Simulation summary

Q: What does r2SCAN meta-GGA give for Sc3Rh7As4 (C2/m)?
A: The formation energy is -0.93 eV per atom.

Task: estimate the r2SCAN meta-GGA result for trigonal BeZnS₂ (P3m1).
Answer: formation energy -1.05 eV per atom

Q: What does r2SCAN meta-GGA give for rhombohedral AgPdRh₂Ba₆ (R3)?
A: The formation energy is -0.24 eV per atom.

Q: What does r²SCAN+rVV10 give for monoclinic C₁₀H₁₄O₃S₂ (P2₁)?
A: The formation energy is -0.21 eV per atom.

Task: estimate the r2SCAN meta-GGA result for Mg2Zn4Ga3 (P-1).
Answer: formation energy -0.05 eV per atom

Task: estimate the r2SCAN meta-GGA result for tetragonal Mg₂SrH₆ (P4/mmm).
Answer: formation energy -0.41 eV per atom

Task: estimate the r²SCAN+rVV10 result for monoclinic C₁₁H₁₅Cl₂N₂O₃Re (P2₁).
Answer: formation energy -0.35 eV per atom

Q: What does r²SCAN+U give for rhombohedral SnMn₁₅O₂₄ (R3̄)?
A: The formation energy is -2.01 eV per atom.

Q: What does r2SCAN meta-GGA give for Y6Mg23Si (Fm-3m)?
A: The formation energy is -0.15 eV per atom.

Task: estimate the r2SCAN meta-GGA result for rhombohedral PuNa₆O₆ (R3̄).
Answer: formation energy -2.06 eV per atom

Q: What does r²SCAN+rVV10 give for RbHgAuSe2 (P2/c)?
A: The formation energy is -0.59 eV per atom.

Q: What does r2SCAN meta-GGA give for YHf2Cu4Si4 (Immm)?
A: The formation energy is -0.58 eV per atom.

Q: What does r²SCAN+U give for monoclinic VAlCa₂O₅ (Cm)?
A: The formation energy is -3.16 eV per atom.

Q: What does r²SCAN+rVV10 give for orthorhombic AuLaBaTeSe₂ (Cmcm)?
A: The formation energy is -1.69 eV per atom.

Q: What does r²SCAN+rVV10 give for OsBr4 (Pbca)?
A: The formation energy is -0.19 eV per atom.

Task: estimate the r2SCAN meta-GGA result for monoclinic SnY₆S₅ (C2/m).
Answer: formation energy -2.01 eV per atom

Task: estimate the r2SCAN meta-GGA result for rhombohedral ZnPd₂Ba (R3̄m).
Answer: formation energy -0.60 eV per atom

Task: estimate the r2SCAN meta-GGA result for tetragonal In₅NiSc (P4/mmm).
Answer: formation energy -0.31 eV per atom

Q: What does r2SCAN meta-GGA give for monoclinic Nd₂Te₄O₁₁ (C2/c)?
A: The formation energy is -1.96 eV per atom.

Task: estimate the r2SCAN meta-GGA result for trigonal HfCaTeO₆ (P3̄1c).
Answer: formation energy -2.55 eV per atom

Task: estimate the r2SCAN meta-GGA result for trigonal Rh₂La₃ (P3̄m1).
Answer: formation energy -0.66 eV per atom

Q: What does r2SCAN meta-GGA give for tetragonal Au₃Ni₄ (I4/mmm)?
A: The formation energy is 0.10 eV per atom.

Q: What does r2SCAN meta-GGA give for SrYb2O4 (Pnma)?
A: The formation energy is -3.35 eV per atom.

Task: estimate the r2SCAN meta-GGA result for orthorhombic AgRh₂Y₆ (Immm).
Answer: formation energy -0.50 eV per atom

Q: What does r²SCAN+rVV10 give for rhombohedral NpIn₂KCl₆ (R3)?
A: The formation energy is -1.81 eV per atom.

Task: estimate the r2SCAN meta-GGA result for tetragonal FeMo₄Nb₅ (P4/mmm).
Answer: formation energy -0.08 eV per atom

Task: estimate the r2SCAN meta-GGA result for La5Pt2Si2 (Cmce).
Answer: formation energy -0.92 eV per atom

Task: estimate the r²SCAN+rVV10 result for orthorhombic AuLaSrTe₂S (Cmcm).
Answer: formation energy -1.57 eV per atom

Task: estimate the r²SCAN+U result for CaMnAl4SiO3(PO4)3(OH)5 (C2/m).
Answer: formation energy -2.64 eV per atom

Task: estimate the r²SCAN+rVV10 result for monoclinic YDyRb₂Te₄ (P2/m).
Answer: formation energy -1.66 eV per atom

Task: estimate the r2SCAN meta-GGA result for hexagonal HfRb₂Ge₃O₉ (P6₃/m).
Answer: formation energy -2.33 eV per atom

Task: estimate the r2SCAN meta-GGA result for monoclinic Rh₂Y₆N (P2₁/c).
Answer: formation energy -0.86 eV per atom